DFT results

compound  space group  system  method  remark  formation energy [eV/atom]
trigonal GeSi7  No. 156  -  PET-OMat-S (machine-learned potential)  -  0.02
hexagonal Rh5La  No. 191  -  LAK  doubtful: it includes the strain energy of another functional's geometry  -0.30
trigonal Mo4ZrTiN6  No. 156  -  MACE-MPA-0 (machine-learned potential)  -  -0.68
monoclinic Al3InO6  No. 8  -  GGA-PBE  -  -2.57
SnWO5  I4mm  -  GGA-PBEsol  doubtful: it includes the strain energy of another functional's geometry  -1.74
orthorhombic Sn2ZrSr3O9  No. 25  -  vdW-DF-cx  doubtful  -2.86
Nb2CN  Imm2  -  r²SCAN  -  -0.94
tetragonal CrAuSr2O4  No. 123  -  GGA-PBE  not the ground state  -1.78
Mg3Zn4O7  Cm  Cm order with 48% unlike pairs  PBE+D3(BJ)  doubtful: it includes the strain energy of another functional's geometry  -1.96
orthorhombic Sn2GeSi  No. 25  -  GGA-PBEsol  doubtful: it includes the strain energy of another functional's geometry  0.12
tetragonal NbZrSr2O6  No. 87  -  GGA-PBE  doubtful: it includes the strain energy of another functional's geometry  -3.06
tetragonal Au3Se2  No. 99  -  SCAN  doubtful: it includes the strain energy of another functional's geometry  0.24
rhombohedral Sn2C3Si3  No. 160  -  GGA-PBE  -  1.14
hexagonal Al6Ni4HfBa  No. 191  -  r²SCAN  doubtful: it includes the strain energy of another functional's geometry  -0.36
hexagonal MoWS4  No. 187  -  SevenNet-l3i5 (machine-learned potential)  doubtful: it includes the strain energy of another functional's geometry  -0.85
monoclinic PdPtGeSi  No. 11  -  r²SCAN  -  -0.53
Sr2TiCrO6  P4/mmm  -  GGA-PBEsol  -  -2.89
monoclinic InLuSi2O7  No. 5  -  GGA-PBE  -  -2.72
rhombohedral TiIn2MgS6  No. 146  -  GGA-PBEsol  -  -0.93
orthorhombic AgYLiP2  No. 47  -  LAK  doubtful: it includes the strain energy of another functional's geometry  -0.65
rhombohedral Zr2GeSiO8  No. 160  -  GGA-PBE  -  -2.74
monoclinic TeMoO6  No. 11  -  WC  doubtful: it includes the strain energy of another functional's geometry  -1.36
Cd2ZnS2Se  Imm2  -  PET-MAD-S 1.6 (machine-learned potential)  -  -0.86
orthorhombic Zr2ScNaO6  No. 25  -  SevenNet-l3i5 (machine-learned potential)  -  -2.94